Formula; Space group; Theory; Energy separation between the two highest valence bands [eV]
AuIn₅Te₈; No. 111; r²SCAN+rVV10; 0.00
strontium phosphide; No. 206; r²SCAN+rVV10; 0.00
C₁₁H₈N₂; No. 2; r²SCAN+rVV10; 0.01
CaGa₂Cl₈; No. 12; r²SCAN+rVV10; 0.00
bismuth scandate; No. 161; r2SCAN meta-GGA; 0.00
RbTlHg₂F₈; No. 10; r2SCAN meta-GGA; 0.03
AgXeF₉; No. 87; r²SCAN+rVV10; 0.09
BaWO₃(SeO₃); No. 14; r2SCAN meta-GGA; 0.00
Ca₃MoN₄; No. 62; r2SCAN meta-GGA; 0.00
Ca₂GeTe₃; No. 71; r²SCAN+rVV10; 0.25
barium magnesium carbonate; No. 166; r2SCAN meta-GGA; 0.13
CsRbTlSb; No. 44; r²SCAN+rVV10; 0.82
Ag₂InAsTe₄; No. 82; r²SCAN+rVV10; 0.53
C₁₄H₁₂N₂O₃S; No. 2; r²SCAN+rVV10; 0.07
K₂CdPH; No. 11; r2SCAN meta-GGA; 0.10
ErTmAg₂S₄; No. 10; r²SCAN+rVV10; 0.00
barium titanate; No. 11; r2SCAN meta-GGA; 0.01
Rb₃Sc₃TiSe₈; No. 166; r²SCAN+rVV10; 0.00
NaMoO₂(PO₄); No. 14; r2SCAN meta-GGA; 0.00
PmHICl; No. 160; r²SCAN+rVV10; 0.00
KAg₅F₆; No. 12; r2SCAN meta-GGA; 0.01
FePSe; P21/c; r2SCAN meta-GGA; 0.00
Na₂Sc₂HfSe₆; No. 12; r²SCAN+rVV10; 0.00
C₁₆H₁₇IO₃; No. 2; r²SCAN+rVV10; 0.01
C₁₂H₁₀Br₂; No. 15; r²SCAN+rVV10; 0.00
C₁₀H₆Br₂O₂S₃; No. 2; r²SCAN+rVV10; 0.05
Cs₂KLaBr₆; No. 14; r²SCAN+rVV10; 0.00
Rb₂LaSmO₄; No. 10; r2SCAN meta-GGA; 0.07
Cs₄Mg₃CdF₁₂; No. 166; r2SCAN meta-GGA; 0.00
Bi₄TaO₈Cl; No. 123; r2SCAN meta-GGA; 0.34
C₁₆H₁₁MnN₄O₃; No. 2; r²SCAN+rVV10; 0.02
Mg₃WO₆; No. 205; r2SCAN meta-GGA; 0.00